monoclinic MoPdSe6Zr (space group Cm, no. 8), 2D sheet, 1L; HSE06+D3(BJ) (remark: doubtful); work function: 5.74 eV
orthorhombic Ca2O4Pt (space group Pbam, no. 55), (100) face, d_slab = 8.6 Å; r²SCAN; surface energy: 2.03 J/m2